Simulation summary

BaGd7Sc8O15F in Cm, No. 8 was studied in r2SCAN, where its E_form equals -3.05 eV/atom. C2H6BPO3 in P3 was studied in r2SCAN+rVV10, where its E_form equals -0.99 eV/atom. Within PBEsol, Zr2Mo2C3As in P63/mmc, No. 194 is found to have an E_form of -0.59 eV/atom. Within HSE06, Ac2MgGeO6 in R32, No. 155 is found to have an E_form of -2.88 eV/atom. Within r2SCAN, Ba4GeO in Cmcm is found to have an E_form of -1.18 eV/atom. Within r2SCAN, Ba2RhO4 in I4/mmm is found to have an E_form of -2.15 eV/atom. BaCaTe2 in P-3m1 was studied in r2SCAN+rVV10, where its E_form equals -1.99 eV/atom. Cs2MnSe2 in Ibam was studied in r2SCAN+rVV10, where its E_form equals -1.26 eV/atom. Ba3Sr4Ge13 in P3, No. 143 was studied in r2SCAN, where its E_form equals -0.56 eV/atom. Within r2SCAN, Zr2V2C3 in C2/m, No. 12 is found to have an E_form of -0.81 eV/atom. Bi3InS6 in P21/m was studied in r2SCAN+rVV10, where its E_form equals -0.52 eV/atom. AgNiAlBr6 in R3 was studied in r2SCAN, where its E_form equals -0.88 eV/atom.